Computed values

Crystal, Symmetry, Case, Theory, Remark, Result, measured
VHfSc₂O, "P4/mmm, #123", -, DFT-HSE06, not the ground state, "near-Fermi-level density of states (DOS, window half-width ≈ 0.2 eV) 0.496 states/eV per atom; near-EF spin polarization -37.48 %; maximum atom-resolved spin moment 2.700 μ_B", -
Y2AgSi, Amm2, -, MS-PBEl, -, "near-Fermi-level density of states (DOS, window half-width ≈ 0.2 eV) 0.665 states/eV per atom; average band velocity magnitude at EF 2.745 10⁵ m/s", -
vanadium(III) nitride, "P-62m, #189", keeping the TiN lattice, TPSS, -, "near-Fermi-level density of states (DOS, window half-width ≈ 0.2 eV) 0.377 states/eV per atom", -
P₂Te, "P2₁/m, #11", keeping the P₂Se lattice, BEEF-vdW, -, "near-Fermi-level density of states (DOS, window half-width ≈ 0.2 eV) 0.216 states/eV per atom", -
ZnAuZr₂, "I4/mmm, #139", -, DFT-HSE06, -, "near-Fermi-level density of states (DOS, window half-width ≈ 0.2 eV) 0.858 states/eV per atom; average band velocity magnitude at EF 5.136 10⁵ m/s", -
AlB2-type hafnium diboride, "P6/mmm, #191", +1.5% uniaxial strain parallel to [11-20], TM, -, "near-Fermi-level density of states (DOS, window half-width ≈ 0.2 eV) 0.096 states/eV per atom; strain energy 3.939 meV per atom; σ (uniaxial, tension positive) 8.646 GPa", -
cobalt disilicide, "I4/mcm, #140", pressurized to 4.5 GPa, optB88-vdW, -, "near-Fermi-level density of states (DOS, window half-width ≈ 0.2 eV) 0.342 states/eV per atom", -
ditin trisulfide, "C2/m, #12", -, SCAN, -, "near-Fermi-level density of states (DOS, window half-width ≈ 0.2 eV) 0.221 states/eV per atom", -
NiMo₂, "I4/mcm, #140", keeping the Ta₂Ni lattice, DFT-r2SCAN, -, "near-Fermi-level density of states (DOS, window half-width ≈ 0.2 eV) 1.016 states/eV per atom", -
TiInSn, Cmcm, -, DFT-PBEsol, -, "near-Fermi-level density of states (DOS, window half-width ≈ 0.2 eV) 0.615 states/eV per atom; polycrystalline shear modulus in the Voigt-Reuss-Hill approximation 51.00 GPa; Young's modulus (Voigt–Reuss–Hill average) 129.1 GPa; Hill-averaged Poisson ratio 0.265; polycrystalline longitudinal sound velocity 4.552 km/s; transverse wave speed cT in a polycrystalline solid 2.572 km/s", -
CaGeSi, Imma, -, DFT-PBEsol, -, "near-Fermi-level density of states (DOS, window half-width ≈ 0.2 eV) 0.378 states/eV per atom; directionally averaged bare plasma frequency 5.861 eV; ρ × λ (directional average) 12.90 10⁻¹⁶ Ω m²", -
Au₂RhRu, "I-4m2, #119", -, DFT-HSE06, -, "near-Fermi-level density of states (DOS, window half-width ≈ 0.2 eV) 0.760 states/eV per atom; average band velocity magnitude at EF 3.275 10⁵ m/s", -
Au₃Ru, "Pm-3m, #221", -, DFT (LDA), doubtful, "near-Fermi-level density of states (DOS, window half-width ≈ 0.2 eV) 1.403 states/eV per atom", -
InCuBaSi₂, "I-4m2, #119", keeping the BaCuAlSi₂ lattice, HISS, -, "near-Fermi-level density of states (DOS, window half-width ≈ 0.2 eV) 0.132 states/eV per atom", -
Cu3Au-type Ir₃V, -, "uniaxial [001] strain of +3%, laterally clamped", DFT-HSE06, -, "near-Fermi-level density of states (DOS, window half-width ≈ 0.2 eV) 0.354 states/eV per atom; average band velocity magnitude at EF 6.368 10⁵ m/s; strain energy 22.13 meV per atom; σ (uniaxial, tension positive) 16.82 GPa", -
Ag₃CrS₄, "P-43m, #215", keeping the CrAg₃Se₄ lattice, DFT-PBEsol, -, "near-Fermi-level density of states (DOS, window half-width ≈ 0.2 eV) 0.528 states/eV per atom; near-EF spin polarization 62.82 %; maximum atom-resolved spin moment 1.276 μ_B", -
LaGe₅, "Immm, #71", -, DFT-r2SCAN, -, "near-Fermi-level density of states (DOS, window half-width ≈ 0.2 eV) 0.404 states/eV per atom", -
Zr4LiZn3, P4/mmm, -, HSEsol, -, "near-Fermi-level density of states (DOS, window half-width ≈ 0.2 eV) 0.543 states/eV per atom", -
Cu3Au-type Ni₃Mn, -, -1% uniaxial strain parallel to [110], DFT-HSE06, -, "near-Fermi-level density of states (DOS, window half-width ≈ 0.2 eV) 0.304 states/eV per atom; near-EF spin polarization -22.48 %; maximum atom-resolved spin moment 3.938 μ_B; strain energy 0.623 meV per atom; σ (uniaxial, tension positive) -1.978 GPa", "unstrained Ni3Mn (Pm-3m): ordered moment 3.15 μB (for Mn, atomically ordered alloy, approximate value)"
TaCuAl4, P4/mmm, -, DFT-r2SCAN, -, "near-Fermi-level density of states (DOS, window half-width ≈ 0.2 eV) 0.472 states/eV per atom; directionally averaged bare plasma frequency 4.934 eV; bare in-plane plasma frequency ωp,ab 4.937 eV; ħω_p,c 4.930 eV; ρ × λ (directional average) 12.31 10⁻¹⁶ Ω m²; basal-plane resistivity scaling figure of merit (ρ0λ) 12.13 10⁻¹⁶ Ω m²", -
ScYC, "P2/m, #10", +1.6% uniaxial strain parallel to [010], DFT-r2SCAN, -, "near-Fermi-level density of states (DOS, window half-width ≈ 0.2 eV) 0.772 states/eV per atom; strain energy 2.394 meV per atom; σ (uniaxial, tension positive) 2.323 GPa", -
WRbCs₂F₆, "Fm-3m, #225", -, r2SCAN-L, -, "near-Fermi-level density of states (DOS, window half-width ≈ 0.2 eV) 1.643 states/eV per atom", -
PtNi7, Fm-3m, -, DFT-r2SCAN, -, "near-Fermi-level density of states (DOS, window half-width ≈ 0.2 eV) 1.086 states/eV per atom; near-EF spin polarization -74.03 %; maximum atom-resolved spin moment 0.882 μ_B", -
IrBaGe, "P4/nmm, #129", (001) plane strained biaxially by +3%, DFT-r2SCAN, doubtful: it relaxed to a cell whose proportions differ from the given one's by over 8%, "near-Fermi-level density of states (DOS, window half-width ≈ 0.2 eV) 0.692 states/eV per atom; strain energy 21.26 meV per atom; mean in-plane normal stress in the tension-positive convention 3.723 GPa", -
SnNi₆Sb, "P-6m2, #187", -, DFT (LDA), -, "near-Fermi-level density of states (DOS, window half-width ≈ 0.2 eV) 0.619 states/eV per atom", -
ZrY₂N₃, "P-3m1, #164", pressurized to 4 GPa, PBEsol+SOC, -, "near-Fermi-level density of states (DOS, window half-width ≈ 0.2 eV) 0.190 states/eV per atom", -
CoRbF₆, "R-3m, #166", keeping the RbIrF₆ lattice, DFT-PBEsol, -, "near-Fermi-level density of states (DOS, window half-width ≈ 0.2 eV) 0.929 states/eV per atom; near-EF spin polarization -100 %", -
Zn₂In₇, "P-31m, #162", -, vdW-DF-C09, doubtful, "near-Fermi-level density of states (DOS, window half-width ≈ 0.2 eV) 0.350 states/eV per atom", -
Mo₃TaTi₂, "Cmmm, #65", "uniaxial [100] strain of +2%, laterally clamped", r2SCAN+SOC, -, "near-Fermi-level density of states (DOS, window half-width ≈ 0.2 eV) 1.478 states/eV per atom; strain energy 4.788 meV per atom; σ (uniaxial, tension positive) 4.858 GPa", -
CuZr₂As₄, "P-4m2, #115", -, DFT (LDA), -, "near-Fermi-level density of states (DOS, window half-width ≈ 0.2 eV) 0.248 states/eV per atom", -
Ni₂FeGe, "Fm-3m, #225", -, DFT-PBEsol, -, "near-Fermi-level density of states (DOS, window half-width ≈ 0.2 eV) 0.834 states/eV per atom; average band velocity magnitude at EF 3.332 10⁵ m/s; near-EF spin polarization -44.46 %; elastic modulus C11 188.7 GPa; elastic modulus C12 199.9 GPa; elastic modulus C44 103.7 GPa", -
ZnCuIr₂, "P4mm, #99", "uniaxial [100] strain of +1.5%, laterally clamped", optB88-vdW, -, "near-Fermi-level density of states (DOS, window half-width ≈ 0.2 eV) 0.774 states/eV per atom; average band velocity magnitude at EF 3.345 10⁵ m/s; strain energy 3.539 meV per atom; σ (uniaxial, tension positive) 5.070 GPa", -